1. amorphous Si₃N₄ with 4.3 × 10¹⁴ F/cm² and 4.3 × 10¹⁴ NH/cm², reaction Ru(dmbd)(CO)3 → RuC9H10O3* (in which the surface's Si-N bond parts; Ru(dmbd)(CO)3 = tricarbonyl(2,3-dimethylbutadiene)ruthenium), cell footprint 1.16 nm²: rev-vdW-DF2//r²SCAN+rVV10 (remark: not checked against measurements; its edge-sharing tetrahedra may be unusually reactive; one patch of a glass that a learned potential made; the slab has a lower form) reaction energy (from the separated reactants to the adsorbed products) -0.28 eV
2. amorphous MoO3 with 4.1 OH per nm² (a model of molybdenum's native oxide), carrying the product of Mo(MeCp)(CO)2(NO) → Mo(MeCp)(CO)(NO)* + CO, reaction Mo(MeCp)(CO)(NO)* + H2 → MoH(CO)(NO)* + MeCpH, cell footprint 1.46 nm²: rev-vdW-DF2//r²SCAN+rVV10 (remark: not checked against measurements; its electronic state is in doubt; one patch of a glass that a learned potential made; the precursor's own reaction is doubtful) reaction energy (from the separated reactants to the separated products) 1.60 eV, desorption energy of the gaseous product 1.00 eV
3. Si₀.₅Ge₀.₅(100) surface with each dimer's Si bearing OH and its Ge bearing H, on alternate sides of the dimer row, reaction O-[C3H9Si]* + MoCl5 → O-MoCl4* + [C3H9Si]Cl at a full inhibitor layer of (dimethylamino)trimethylsilane (bound by SiMe3(NMe2) + H* → SiC3H9* + C2H7N; 3.3 per nm²), less one molecule per cell,, cell footprint 1.22 nm²: HSE06-D3(BJ)//r²SCAN+rVV10 (remark: not checked against measurements; one random arrangement of the alloy) reaction energy (from the separated reactants to the adsorbed products) 0.22 eV, reaction energy (from the separated reactants to the separated products) -0.56 eV
4. Ru(0001) + (2×2)-O_hcp at θ = 1/4, reaction Ru(tmm)(CO)3 → Ru(tmm)(CO)2* + CO* (Ru(tmm)(CO)3 = tricarbonyl(trimethylenemethane)ruthenium) at a full inhibitor layer of aniline (bound by aniline → C6H6N* + ½ H2; 4.0 per nm²), less one molecule per cell,, cell footprint 1.76 nm²: r²SCAN+rVV10 (remark: not checked against measurements) reaction energy (from the separated reactants to the adsorbed products) -1.20 eV